crystal & symmetry & system & functional & result & expt. \\
\hline
ilmenite NiTiO3 & R-3 & -1.2% biaxial strain in the (0001) plane & GGA-PBE & largest local magnetic moment (spin contribution) 1.523 Bohr magnetons; E$_{strained}$ − E$_{unstrained}$ 3.761 meV/atom; mean in-plane stress σ$_∥$ (positive = tensile) -4.530 GPa & unstrained NiTiO3 (R-3): ordered moment 2.3 μB (for Ni, neutron diffraction) \\
Nb$_2$TiVO$_8$ & Cm & - & HSE06+D3(BJ)-ATM & largest local magnetic moment (spin contribution) 1.402 Bohr magnetons & - \\
TiVO4 & P21/m & -3% uniaxial strain along [010] & PBE+U & largest local magnetic moment (spin contribution) 0.994 Bohr magnetons & - \\
Sr$_2$VTeO$_6$ & R-3m & - & PBE+U & largest local magnetic moment (spin contribution) 2.620 Bohr magnetons & - \\
CaFeTaO$_5$ & C2/c & - & r2SCAN meta-GGA & largest local magnetic moment (spin contribution) 4.010 Bohr magnetons & - \\
CrNbF$_6$ & I4/mmm & +4.5% biaxial strain in the (001) plane, other dimensions held & PBE+U & largest local magnetic moment (spin contribution) 3.628 Bohr magnetons; E$_{strained}$ − E$_{unstrained}$ 44.22 meV/atom; mean in-plane stress σ$_∥$ (positive = tensile) 7.632 GPa & - \\
Ba3Fe2TeO9 & P63mc & - & PBE+U & largest local magnetic moment (spin contribution) 4.200 Bohr magnetons & - \\
La$_4$MnFe$_3$O$_{12}$ & P-1 & - & PBE+U & largest local magnetic moment (spin contribution) 4.220 Bohr magnetons & - \\